[rVV10] trigonal HfPtSe3Te (P3m1), under biaxial strain of +1.5% in the (0001) plane (remark: without LO-TO splitting): maximum zone-center phonon frequency (no LO-TO splitting) = 196 cm⁻¹
[r2SCAN+rVV10] PbMgSSe (P63mc), at 1 GPa (remark: without LO-TO splitting): maximum zone-center phonon frequency (no LO-TO splitting) = 344 cm⁻¹
[PBEsol] hexagonal BaIrTe (P-6m2) (remark: without LO-TO splitting): maximum zone-center phonon frequency (no LO-TO splitting) = 190 cm⁻¹
[PET-OMat-S (machine-learned potential)] MgRuIrGe (F-43m) (remark: without LO-TO splitting): maximum zone-center phonon frequency (no LO-TO splitting) = 337 cm⁻¹
[r2SCAN] Sc2Ni2Ge (Immm), +3% biaxial strain in the (010) plane (remark: without LO-TO splitting): maximum zone-center phonon frequency (no LO-TO splitting) = 268 cm⁻¹
[HSE06] tetragonal Au2MgScY (I-4m2) (remark: without LO-TO splitting): maximum zone-center phonon frequency (no LO-TO splitting) = 328 cm⁻¹
[HSE06] orthorhombic ordered Ga0.75Al0.25P0.25As0.75 (Amm2) (remark: without LO-TO splitting): maximum zone-center phonon frequency (no LO-TO splitting) = 382 cm⁻¹
[LDA] Ba2Sb (Fm-3m) (remark: without LO-TO splitting): maximum zone-center phonon frequency (no LO-TO splitting) = 112 cm⁻¹
[HSE06] tetragonal AgPd2W (P4/mmm) (remark: without LO-TO splitting): maximum zone-center phonon frequency (no LO-TO splitting) = 215 cm⁻¹
[r2SCAN+D3(BJ)] rhombohedral MoNb3S8 (R3m), under biaxial strain of +1.5% in the (0001) plane (remark: without LO-TO splitting): maximum zone-center phonon frequency (no LO-TO splitting) = 395 cm⁻¹
[PBEsol] orthorhombic Br4FrK3 (Cmmm) (remark: without LO-TO splitting): maximum zone-center phonon frequency (no LO-TO splitting) = 129 cm⁻¹
[MACE-MPA-0 (machine-learned potential)] hexagonal AsAu2Ba2Sn (P-6m2) (remark: without LO-TO splitting): maximum zone-center phonon frequency (no LO-TO splitting) = 141 cm⁻¹
[r2SCAN] rhombohedral perovskite AlLaO3, +1.2% uniaxial strain parallel to [1-100] (remark: without LO-TO splitting): maximum zone-center phonon frequency (no LO-TO splitting) = 759 cm⁻¹
[SevenNet-l3i5+D3(BJ) (machine-learned potential)] rhombohedral O6PbTiZn2 (R3) (remark: without LO-TO splitting): maximum zone-center phonon frequency (no LO-TO splitting) = 657 cm⁻¹
[PBEsol] Li4AgBr5 (R3m) (remark: without LO-TO splitting): maximum zone-center phonon frequency (no LO-TO splitting) = 361 cm⁻¹
[MACE-MPA-0 (machine-learned potential)] tetragonal Al3Co2Mg (P4/mmm) (remark: without LO-TO splitting): maximum zone-center phonon frequency (no LO-TO splitting) = 332 cm⁻¹
[PBEsol] tetragonal AuCu3Zn4 (P4/mmm), sheared by +3% between the [100] and [001] axes (remark: without LO-TO splitting): maximum zone-center phonon frequency (no LO-TO splitting) = 220 cm⁻¹
[PBEsol] orthorhombic ordered Mg1.5Zn0.5Cu (Cmmm) (remark: without LO-TO splitting): maximum zone-center phonon frequency (no LO-TO splitting) = 287 cm⁻¹
[PBEsol] tetragonal Cu4Fe3Ga (P4/mmm), keeping the Fe3Co4Ga lattice (remark: without LO-TO splitting): maximum zone-center phonon frequency (no LO-TO splitting) = 311 cm⁻¹
[r2SCAN+rVV10] monoclinic ordered SnPbSTe0.5Se0.5 (Pm) (remark: without LO-TO splitting): maximum zone-center phonon frequency (no LO-TO splitting) = 267 cm⁻¹
[SOGGA] hexagonal AuCu (P6/mmm) (remark: without LO-TO splitting): maximum zone-center phonon frequency (no LO-TO splitting) = 260 cm⁻¹
[PBEsol] tetragonal Na2PSe4Tl (I-42m) (remark: without LO-TO splitting): maximum zone-center phonon frequency (no LO-TO splitting) = 411 cm⁻¹
[optB88-vdW] rhombohedral H2HfTe (R-3m) (remark: without LO-TO splitting): maximum zone-center phonon frequency (no LO-TO splitting) = 1264 cm⁻¹
[PBEsol] wolframite-type MgO4W (P2/c), under biaxial strain of +1% in the (001) plane (remark: without LO-TO splitting): maximum zone-center phonon frequency (no LO-TO splitting) = 893 cm⁻¹ [observed: unstrained MgO4W (wolframite, P2/c): highest zone-centre phonon 916.8 cm⁻¹ (298 K, highest Raman-active mode, Ag; infrared modes not listed, Raman spectroscopy)]
[PBEsol] tetragonal BeHgS2 (I-42d) (remark: without LO-TO splitting): maximum zone-center phonon frequency (no LO-TO splitting) = 538 cm⁻¹
[PBEsol] rhombohedral CdGa4P4Se (R3m), sheared by +1.8% between the [1-100] and [11-20] axes (remark: without LO-TO splitting): maximum zone-center phonon frequency (no LO-TO splitting) = 367 cm⁻¹
[LDA] rhombohedral BiLi2O6Ta (R3) (remark: without LO-TO splitting): maximum zone-center phonon frequency (no LO-TO splitting) = 773 cm⁻¹
[PBEsol] tetragonal MoPdZr2 (P4/mmm), keeping the Ta2MoPd lattice (remark: without LO-TO splitting): maximum zone-center phonon frequency (no LO-TO splitting) = 271 cm⁻¹
[vdW-DF-C09] rhombohedral F6NaOs (R-3m) (remark: without LO-TO splitting): maximum zone-center phonon frequency (no LO-TO splitting) = 669 cm⁻¹
[PBEsol] hexagonal NiSn (P6_3/mmc), +1.5% uniaxial strain parallel to [0001] (remark: without LO-TO splitting): maximum zone-center phonon frequency (no LO-TO splitting) = 250 cm⁻¹
[MACE-MPA-0 (machine-learned potential)] orthorhombic C2GePb3 (Imm2) (remark: without LO-TO splitting): maximum zone-center phonon frequency (no LO-TO splitting) = 401 cm⁻¹
[r2SCAN] orthorhombic CuRuZr4 (Cmmm) (remark: without LO-TO splitting): maximum zone-center phonon frequency (no LO-TO splitting) = 230 cm⁻¹